Calculated properties

compound, symmetry, method, formation energy [eV/atom], experiment
orthorhombic Ge4 La3 Pd7, No. 71, r2SCAN meta-GGA, -0.8, -
V3BO6, Pnma, r2SCAN meta-GGA, -2.7, -
tetragonal Ba2 O7 Sn2 Sr1, No. 139, r2SCAN meta-GGA, -2.5, -
orthorhombic Al9 Cu4 Sc11, No. 65, r2SCAN meta-GGA, -0.5, -
rhombohedral Ge1 I2 Y2, No. 166, HSE06+D3, -1.4, -
cubic Al1 O1 Sc3, No. 221, r2SCAN meta-GGA, -1.6, -
calcite-type indium orthoborate, -, r²SCANh, -2.3, -
Ti₃InC₂ MAX phase, -, r2SCAN meta-GGA, -0.9, -
orthorhombic calcium scandium oxide (CaSc₂O₄), No. 59, r2SCAN meta-GGA, -3.6, -
monoclinic Ca1 Cu2 Si1, No. 14, r2SCAN meta-GGA, -0.3, -
barite (barium sulphate), -, r²SCAN+rVV10, -2.5, "formation enthalpy -1466.5 kJ/mol (298.15 K, precipitated)"
monoclinic yttrium disulfide (YS₂), No. 14, r2SCAN meta-GGA, -2.0, -
monoclinic Mo9 Ni1 Si6, No. 8, r²SCAN+rVV10, -0.4, -
tetragonal Ga1 Na1 Te2, No. 140, r2SCAN meta-GGA, -0.7, -
rhombohedral Pb1 Se1 Sn1 Te1, No. 160, r²SCAN+rVV10, -0.5, -
orthorhombic Ba5 Bi3 O1, No. 69, r2SCAN meta-GGA, -1.6, -